1. single Ni adatom at a close-packed step of W(110): r²SCAN+rVV10 (remark: this method missed its lab check on barriers; the slab's magnetism may be an artefact) hopping barrier on the upper terrace 0.527 eV, hopping barrier along the step's foot 0.576 eV, barrier for descending the step by a hop, from its upper edge 0.868 eV, Ehrlich-Schwoebel barrier by a hop (descent saddle less terrace saddle) 0.523 eV
2. surface reaction CF2O_ads → CFO_ads + F_ads on single-crystal Ir(100): rev-vdW-DF2 (remark: not checked against measurements) reaction energy (each species adsorbed separately) -0.86 eV
3. InP in #216, aluminum on the indium sublattice at the P-core 90° Shockley partial dislocation, Burgers vector 1/6⟨112⟩, line along ⟨110⟩, glide plane (111), core structure: glide set, with the double-period reconstruction, one defect per 16.7 Å of line: r2SCAN distance from Al to its nearest atom (at the core, charge 0) 2.36 Å, Löwdin charge of Al (at the core, charge 0) 0.42 e, distance of its best site from the core's centre (charge 0) 6.5 Å, excess Voronoi volume of its best site in the clean core (charge 0) -3.4 %
4. otherwise H-covered GaN(0001), reaction H2O(g) + CH3* → OH* + CH4(g) (exchange with a surface group; the molecule's H atom bonds to the surface group's C atom, and the rest of the molecule stays on the surface) at a surface Ga atom, H on three top atoms in four, a neighbouring Ga bears H, 1.05 nm² cell: r²SCAN+rVV10 (remark: not checked against measurements) activation barrier (from the adsorbed state) 0.82 eV, transition-state energy (relative to the separated reactants) -0.59 eV, reverse barrier (from the adsorbed products) 0.44 eV
5. an In vacancy near the interface of Al2O3 on As-terminated In0.5Ga0.5As(001), 5.4 Å into the In0.5Ga0.5As from interface 2, the lower As-terminated (001) face of In0.5Ga0.5As against Al2O3, at a site bonded to 4 As: HSE06 (remark: one site in one model; a metastable level; the defect moves or rebonds away from this site; this method missed its lab check) transition level above valence band of amorphous Al2O3 (+1/0) 4.07 eV, transition level below conduction band of amorphous Al2O3 (+1/0) 1.36 eV
6. surface reaction CH3CH2CH2CH3_ads → CH3CH2CH2CH2_ads + H_ads on single-crystal Rh(100): r²SCAN+rVV10//rev-vdW-DF2 (remark: the same calculation in rev-vdW-DF2 missed its lab check) activation barrier from the adsorbed reactant 0.44 eV, energy of the transition state relative to the gas-phase reactant -0.29 eV
7. inward migration of N at the (111) surface of ferromagnetic Ni, 2.1 N/nm², most stable surface site → most stable subsurface site within the top 2.15 Å: BEEF-vdW on rescaled rev-vdW-DF2 geometries (remark: the same calculation in rev-vdW-DF2 missed its lab check) overall barrier (without zero-point energy) 1.14 eV
8. the gas-phase ligand exchange YCl3 + SiH2I2 → YCl2I + SiH2ClI: transition-state theory with Eckart tunneling on PW6B95-D3(BJ)//ωB97X-D3(BJ) (remark: not checked against measurements) log10 of the rate constant in cm³ molecule⁻¹ s⁻¹ (100 °C, high-pressure limit) -15.6, log10 of the rate constant in cm³ molecule⁻¹ s⁻¹ (200 °C, high-pressure limit) -15.5, log10 of the rate constant in cm³ molecule⁻¹ s⁻¹ (300 °C, high-pressure limit) -15.4, log10 of the rate constant in cm³ molecule⁻¹ s⁻¹ (400 °C, high-pressure limit) -15.3
9. BN in #216, boron-site silicon adjacent to a nitrogen vacancy, charge 0, spin 1, about C3v symmetry, nucleus: B with 4 N at 1.55 to 1.58 Å, 2.65 Å from the atom with the most spin, mean of 6 alike: r²SCAN on HSE06 geometries quadrupole coupling eQVzz/h of ¹¹B 0.15 MHz, net spin on the atom (in its Voronoi cell) 0.004 electrons
10. Cd-substituted 3C-SiC (F-43m) at a doping level of 3.0×10²¹ atoms/cm³ (6.25% of Si lattice positions), non-SOC calculation, ordered array of neutral impurities, host at its undoped r2SCAN lattice constants: LAK on r²SCAN geometries (remark: not checked against measurements; its carriers are neither clearly free nor bound; the valence band edge is ill-defined) calculated mean energy of the lowest minority-spin impurity band in the gap (above the valence band edge) 0.41 eV, calculated bottom of the lowest minority-spin impurity band in the gap (above the valence band edge) 0.24 eV, calculated top of the lowest minority-spin impurity band in the gap (above the valence band edge) 0.96 eV, filling of the lowest minority-spin impurity band in the gap 90 %, share on Cd of the lowest minority-spin impurity band in the gap 22 %, share on Cd's neighbors of the lowest minority-spin impurity band in the gap 44 %
11. wurtzite ZnO in #186, zinc-site sodium adjacent to an oxygen vacancy, N↑ − N↓ equivalent to 0 μB at q = +1 and 1 μB at q = 0: HISS (remark: one charge is never the lowest (negative U)) mass-weighted displacement ΔQ between the charge states (+1/0) 6.10 amu^½ Å, largest displacement of an atom between the charge states (+1/0) 0.43 Å
12. fcc Au, molybdenum at a substitutional site adjacent to the vacancy, in the energetically most favorable arrangement on its migration route: r2SCAN (remark: the same calculation in PBEsol missed its lab check) relaxation volume -7.6 Å³
13. gaseous SiH2ClI, name: chloroiodosilane: binary-encounter-Bethe (BEB) theory on G0W0 levels//ωB97X-D3(BJ) (remark: not checked against measurements) electron energy at the peak of the ionization cross section 60 eV
14. fluorinated α-Al2O3(0001) with 10.2×10¹⁴ F/cm², reaction Al* + 3 F* + 2 CH3SH(g) → Al vacancy + AlF(SCH3)2(g) + 2 HF(g) at a top Al atom (originally bonded to 3 F and 3 O), reconstructed surface, 1.37 nm² cell: HSE06-D3(BJ)//r²SCAN+rVV10 (remark: r2SCAN+rVV10 missed its lab check on which materials etch; the surface has many rebuilt forms, and lower ones may exist) overall reaction energy per atom removed 5.86 eV
15. an O vacancy near the interface of SiO2 on the polar faces of 4H-SiC (model 4), 3.3 Å into the amorphous SiO2 from interface 1, the Si face, (0001), of 4H-SiC against SiO2, total charge 0, reaction: Si-Si + a free H atom → Si• + H-Si, or a bridge of H: r2SCAN (remark: one path at one site in one model; may include a change elsewhere in the stack; not checked against measurements) reaction energy (final less initial state) -2.21 eV
16. one F atom on free-standing monolayer h-BN with a six-atom hole (one ring): rev-vdW-DF2 on r²SCAN+rVV10 geometries (remark: r2SCAN+rVV10 missed the one such barrier measured; the top is no saddle, but the path's highest minimum; partly strain, at r2SCAN+rVV10's lattice constant) energy relative to the free atom (at the transition state for passing through) -5.77 eV, energy relative to ½ F2 (at the transition state for passing through) -4.60 eV, energy relative to an adatom on the pristine sheet (at the transition state for passing through) -3.69 eV